Formula & System & Method & Remark & Result \\
\hline
zinc-blende carborundum & Mg atom occupying a Si lattice site ($\mathrm{Mg_{Si}}$), 3C polytype, charge +1, spin 3/2, about Td symmetry, nucleus: Si with 4 C at 1.88 to 1.89 Å, 3.58 Å from the atom with the most spin, mean of 6 alike & DD-PBE0 on HSE06 geometries & the isotropic part lacks core polarization & isotropic hyperfine interaction with the ²⁹Si nucleus 0.61 MHz; silicon-29 dipolar hyperfine coupling constant (A∥ − A$_{iso}$)/2 -0.11 MHz \\
polar o-Hf$_{0.5}$Zr$_{0.5}$O$_{2}$ co-doped with cation-site Sc (6.25%) and anion-site Cl (3.12%) & 0 GPa, Hf$_{15}$Zr$_{15}$Sc$_{2}$O$_{62}$Cl$_{2}$ quasirandom supercell, single configuration & GGA-PBEsol & not checked against measurements & Hill average of the bulk modulus, K$_{H}$ 198 GPa; modulus of rigidity (Hill average) 101 GPa \\